DFT results

Task: estimate the r2SCAN meta-GGA result for La2YSnN (P4/mmm, No. 123).
Answer: c-axis resistivity scaling figure of merit (ρ0λ) 14.01 10⁻¹⁶ Ω m²

Q: What does r2SCAN meta-GGA give for MgScZr2N (P4/mmm, No. 123) (in the MgScTi2N lattice)?
A: The c-axis resistivity scaling figure of merit (ρ0λ) is 12.10 10⁻¹⁶ Ω m².

Task: estimate the DFT (PBEsol) result for Ti2HfMo2 (R-3m, No. 166) (in the Ti2TaMo2 lattice).
Answer: c-axis resistivity scaling figure of merit (ρ0λ) 6.035 10⁻¹⁶ Ω m²

Q: What does r2SCAN meta-GGA give for TaIrNiZn (I-4m2) (remark: doubtful: two programs disagree under PBEsol)?
A: The c-axis resistivity scaling figure of merit (ρ0λ) is 87.66 10⁻¹⁶ Ω m².

Task: estimate the DFT (PBEsol) result for LaScSe2 (R3m, No. 160).
Answer: c-axis resistivity scaling figure of merit (ρ0λ) 40.91 10⁻¹⁶ Ω m², ν (Hill average) 0.268, vL (polycrystal) 4.781 km s⁻¹, transverse acoustic velocity vT in polycrystalline form 2.690 km s⁻¹ and elastic Debye temperature θD 311.5 K

Task: estimate the r2SCAN meta-GGA result for AgIn5 (P-62m).
Answer: c-axis resistivity scaling figure of merit (ρ0λ) 9.256 10⁻¹⁶ Ω m²

Q: What does r2SCAN meta-GGA give for SrRuGa (P4/nmm)?
A: The c-axis resistivity scaling figure of merit (ρ0λ) is 36.93 10⁻¹⁶ Ω m².

Task: estimate the r2SCAN meta-GGA result for AgZn5 (P-62m, No. 189).
Answer: c-axis resistivity scaling figure of merit (ρ0λ) 11.25 10⁻¹⁶ Ω m²

Task: estimate the r2SCAN meta-GGA result for LuZr4 (I4/m, No. 87).
Answer: c-axis resistivity scaling figure of merit (ρ0λ) 9.163 10⁻¹⁶ Ω m²

Task: estimate the DFT (PBEsol) result for ScZn2 (Cmmm, No. 65).
Answer: c-axis resistivity scaling figure of merit (ρ0λ) 6.270 10⁻¹⁶ Ω m² and relative energy E_rel (reference: P6/mmm structure) -0.19 meV atom⁻¹

Q: What does r2SCAN meta-GGA give for CaZnGa (P63/mmc, No. 194)?
A: The c-axis resistivity scaling figure of merit (ρ0λ) is 8.359 10⁻¹⁶ Ω m².

Task: estimate the r2SCAN meta-GGA result for Cu3Ag (I4/mmm).
Answer: c-axis resistivity scaling figure of merit (ρ0λ) 7.177 10⁻¹⁶ Ω m²